Calculated properties

stishovite (SiO2) (space group P4_2/mnm, tetragonal), substitutional nitrogen impurity at the oxygen site (N_O), 1 out of 16 | r2SCAN meta-GGA | lattice constant a 4.194 Å | lattice constant c 2.683 Å | mean distance from the doped site to its 3 nearest neighbours 1.808 Å | change in volume per atom 0.907 %
ilmenite-type NiTiO3 | DFT (PBEsol) (remark: not the ground state) | lattice constant a 5.003 Å | lattice constant c 13.55 Å | density 5.243 g/cm³ | mean distance to the nearest neighbour 1.901 Å | shortest distance between two atoms 1.873 Å; vs measured: a = 5.044, c = 13.819 Å (ilmenite), density = 5 g/cm³ (hexagonal, 298 K)
BiAsN2F2 (space group C2/c, monoclinic) | PBE+D3(BJ) | lattice constant a 7.387 Å | lattice constant b 12.16 Å | lattice constant c 5.261 Å | density 6.195 g/cm³ | mean distance to the nearest neighbour 1.834 Å | β of the conventional cell 127.5 °
InGaS2 (space group R3m, rhombohedral) | PBE+D3(BJ) | lattice constant a 3.729 Å | lattice constant c 23.65 Å | density 4.348 g/cm³ | mean distance to the nearest neighbour 2.445 Å | mean spacing of the layers 7.883 Å
InGaAsSb (space group R3m, rhombohedral), substitutional germanium impurity at the arsenic site (Ge_As), 1 out of 7 | DFT-LDA | lattice constant a 4.230 Å | lattice constant c 21.38 Å | mean distance from the doped site to its 4 nearest neighbours 2.506 Å | change in volume per atom -0.789 %
NbW2CN2 (space group Cm, monoclinic) | DFT (PBEsol) | lattice constant a 7.569 Å | lattice constant b 2.898 Å | lattice constant c 5.780 Å | β of the conventional cell 102.2 °
PtTeS, free-standing 2D crystal | DFT (PBE) | lattice constant a 3.764 Å | mean distance to the nearest neighbour 2.497 Å | height between the outermost atoms 3.171 Å | mean distance from Te to its 3 nearest neighbours 2.689 Å | mean distance from S to its 3 nearest neighbours 2.421 Å
BaSrSbVO6 (space group F-43m, cubic), substitutional lanthanum impurity at the strontium site (La_Sr), 1 out of 4 | DFT (PBEsol) | lattice constant a 8.020 Å | mean distance from the doped site to its 12 nearest neighbours 2.755 Å | change in volume per atom 0.753 %
RuCuAl4 (space group I422, tetragonal) | DFT (PBEsol) | lattice constant a 5.945 Å | lattice constant c 5.113 Å
Pb3SSe2 (space group Immm) | DFT (PBE) | lattice constant a 4.344 Å | lattice constant b 6.156 Å | lattice constant c 13.04 Å | density 7.728 g/cm³ | mean distance to the nearest neighbour 3.047 Å | shortest distance between two atoms 3.015 Å
Ga2Al2SbAs3 (space group Amm2, orthorhombic) | DFT (PBEsol) | lattice constant a 4.091 Å | lattice constant b 8.191 Å | lattice constant c 11.57 Å
HfZrTiN3 (space group P3m1, trigonal), substitutional vanadium impurity at the hafnium site, 1 out of 4 | r2SCAN meta-GGA | lattice constant a 3.137 Å | lattice constant c 7.651 Å | mean distance from the doped site to its 6 nearest neighbours 2.210 Å | change in volume per atom -1.874 %